Computed values

Calculations on AgOF2 (C2) with r²SCAN+rVV10 yield an electron effective mass of 14.00 m_e. Calculations on BaMn2O4(O2)2 (Fddd) with r2SCAN meta-GGA yield an average Ba Bader charge of 1.72 e, an average Mn Bader charge of 1.94 e and an average O Bader charge of -0.70 e.